zinc indium gallium oxide (ZnInGaO4) (R3m), scandium-for-indium substitution (ScIn), ordered model, neutral by HSE06 => distance from Sc to O (the 6 nearest O) 2.15 Å, stretching force constant between Sc and O (the 6 nearest O) 2.4 eV/Å²
Au (Fm-3m), free-standing 0.71 nm thick (111) film, 3 atomic layers by r²SCAN => density of states at the Fermi level 0.305 states/(eV atom)
sublimation Ti2(OiPr)6Cl2(s) → Ti2(OiPr)6Cl2(g), molecular crystal, space group P43212, 4 formula units per primitive cell by PBE0-D4//rev-vdW-DF2 (remark: the same calculation in rev-vdW-DF2 missed its lab check on differences between like compounds) => static sublimation energy (no vibrations) 116.0 kJ/mol, sublimation enthalpy at 298 K 113.0 kJ/mol, D4 dispersion part of the static sublimation energy 121.8 kJ/mol
GaAs(110), with one OH on each top Ga and one H on each top As, band of the As-H stretch of AsH bonded to three Ga (6 modes per cell), 1.4 nm² cell by GGA-PBEsol (remark: not checked against measurements) => infrared intensity (per cell, field normal to the surface) 15 km/mol
gas-phase fragmentation of the WF5(SH)⁻ anion to WF4(SH)⁻ and atomic fluorine by ωB97M-V//ωB97X-D3(BJ) (remark: not checked against measurements; a ground state's spin is unsure) => dissociation energy at 0 K 5.41 eV
amorphous HfO2 film on amorphous InGaZn4O7, model's 36 Zn atoms bonded to four O in the amorphous InGaZn4O7 in a stack by PBEsol on HSE06 geometries (remark: atoms' shifts narrowly missed their lab check; one small model of the interface) => mean initial-state Zn 2p binding-energy shift (relative to the mean line inside the amorphous InGaZn4O7) -0.07 eV, lowest initial-state Zn 2p binding-energy shift (relative to the mean line inside the amorphous InGaZn4O7) -0.58 eV, highest initial-state Zn 2p binding-energy shift (relative to the mean line inside the amorphous InGaZn4O7) 0.44 eV
wurtzite-type Al0.75Sc0.25N with calcium substituted on 8.33% and hafnium on 8.33% of the cation sites, stress-free, one quasi-random Al28Sc12Hf4Ca4N48 cell by r2SCAN+rVV10 => static permittivity perpendicular to c (at fixed strain) 9.85, static permittivity along c (at fixed strain) 14.21
adsorbed iridium cluster of 6 atoms on clean GaN(10-10), unreacted with the surface by HSE06+D3(BJ)//r2SCAN+rVV10 (remark: the same calculation in r2SCAN+rVV10 missed its lab check; a larger cell may hold a lower, longer shape; rests on an intact structure that is metastable against reacting with the surface; the program warned about an electronic state; the flat form isn't level) => energy of the heaped or upright form less the flat-lying form 0.30 eV
ferroelectric orthorhombic HfO2, lutetium-for-hafnium substitution (LuHf), in its lowest form at each charge by DD-r2SCAN (remark: not checked against measurements) => relaxation volume (charge -1, Fermi level at the valence band top) 5.4 Å³, relaxation volume (charge -1, Fermi level at the conduction band bottom) 3.6 Å³, slope of the formation energy with tensile biaxial strain in the (001) plane (charge -1, Fermi level at the valence band top) -102 meV/%, slope of the formation energy with tensile strain under uniaxial stress along [100] (charge -1, Fermi level at the valence band top) -8 meV/%
V_O + H near the interface of a-HfO2 on a-SiO2, 0.3 Å into the amorphous HfO2 from interface 1 by HISS (remark: one site in one model; a lower structure may be missing; the passivant doesn't stay bonded at the defect; includes a wider rearrangement of the stack; not checked against measurements) => binding energy (positive if bound) relative to a free H atom (charge +2 before and after) -0.36 eV, binding energy (positive if bound) relative to a free H atom (Fermi level at the VBM of amorphous HfO2) 5.58 eV
clean Si(001)-2×1, with its top layer of Sb, neutral Al atom on Si's site, 2.36 nm² cell by rev-vdW-DF2//r2SCAN+rVV10 (remark: r2SCAN+rVV10 missed its lab check; includes a rearrangement of the surface; its electronic state is in doubt) => segregation energy from the ninth atomic layer to the third atomic layer (under a dimer row) (negative if favourable) 0.10 eV
wurtzite AlN doped with 16.7% Dy on the cation sites, stress-free, one quasi-random Al40Dy8N48 cell by HSE06 (remark: not checked against measurements) => lattice constant a 3.226 Å, lattice constant c 5.082 Å
clean Si(001)-(2×1) under +1.5% biaxial strain, reaction Al (second layer) + Si (top layer) → Al (top layer) + Si (second layer) (direct exchange between the top two layers; the two bonded atoms swap places directly, with no adatom or vacancy to help), 2.44 nm² cell by HSE06-D3(BJ)//r2SCAN+rVV10 (remark: not checked against measurements; a bare dimer is flat rather than buckled in some state; its electronic state is in doubt; on this stretched face a flat dimer may be lower) => activation barrier 1.84 eV, reverse barrier 2.25 eV
clean NiAl(110), Ta atom (bonded to 5 F, and to Ni of the surface) of intact adsorbed TaF5, coverage 1.08 per nm² by r2SCAN ΔSCF on r2SCAN+rVV10 geometries (remark: not checked against measurements; less sure for a transition metal in a compound) => core-level Ta 4f7/2 binding-energy shift (relative to Ta bonded to 5 F in gaseous TaF5, after adding the adsorbate-free surface's work function) -5.32 eV, initial-state part of the Ta 4f7/2 shift (relative to Ta bonded to 5 F in gaseous TaF5, after adding the adsorbate-free surface's work function) -1.05 eV, final-state (screening) part of the Ta 4f7/2 shift (relative to Ta bonded to 5 F in gaseous TaF5, after adding the adsorbate-free surface's work function) -4.27 eV
clean α-Al2O3(0001), C atom (bonded to 3 H and O) of intact adsorbed SiMe3(OMe), coverage 0.73 per nm² by r2SCAN on r2SCAN+rVV10 geometries (remark: at best metastable, as a reacted form is lower) => Bader charge of C (ground state) 0.43 e, Bader charge of C (with the core hole, counting its charge) -0.61 e, adsorbate's gain of Bader electrons with the core hole (which overstates the charge transfer) 0.10
H interstitial in amorphous In-Ga-Zn-O (In:Ga:Zn = 2:3:1) by HISS + transition-state theory with r2SCAN prefactors (remark: a learned potential made the glass; the activation energy is too high, to judge by measurements) => standard deviation over samples of the activation energy of the defect's diffusivity (charge +1, 100 to 400 °C) 0.13 eV